Simulation summary

We ran PBEsol on ZnSiO3 in Amm2 and found that its bulk modulus K is 109 GPa. Experimentally, ZnSiO3 (ilmenite) has a bulk modulus of 216 GPa (K' assumed 4, static compression XRD). When triclinic PbBiAsS5 in P-1, #2 is calculated with HSE06, the bulk modulus K is 17 GPa. We ran SevenNet-l3i5 (machine-learned potential) on triclinic CsRb3Cd4O2S4 in P1, #1 and found that its bulk modulus K is 23 GPa. We ran r2SCAN on TlSe-type thallium indium selenide and found that its bulk modulus K is 28 GPa. When orthorhombic Ca4SSe3 in Cmmm, #65 is calculated with PBEsol, the bulk modulus K is 54 GPa. When BaPt3Cu2 in P6/mmm is calculated with HSEsol, the bulk modulus K is 145 GPa. When hexagonal Co4NiCu in P-6, #174 is calculated with PET-OMat-S (machine-learned potential), the bulk modulus K is 190 GPa. When Sc8HfP6 in R-3 (at 1.5 GPa) is calculated with PBEsol, the bulk modulus K is 79 GPa. When orthorhombic IrCo3Ni2 in Amm2, #38 is calculated with PBEsol, the bulk modulus K is 252 GPa. When rhombohedral Sr2SBr2 in R-3m, #166 is calculated with LDA, the bulk modulus K is 35 GPa. We ran HSE06 on trigonal CaTlO6I in P312, #149 and found that its bulk modulus K is 92 GPa. When tetragonal AlSc4N5 in I4/m, #87 is calculated with PBEsol, the bulk modulus K is 218 GPa. We ran MACE-MPA-0 (machine-learned potential) on trigonal Ca2CdO3 in P-3m1, #164 (on the lattice of Ca2MgO3) and found that its bulk modulus K is 176 GPa. When orthorhombic EuCa2Sn4 in Immm, #71 is calculated with r2SCAN, the bulk modulus K is 39 GPa. When Pd2CuSn in Pmma is calculated with PET-MAD-S 1.6 (machine-learned potential), the bulk modulus K is 126 GPa. When cubic platinum in Fm-3m, #225 is calculated with PBEsol, the bulk modulus K is 290 GPa. Experiment gives it a bulk modulus of 280 GPa (polycrystal, annealed, commercial purity).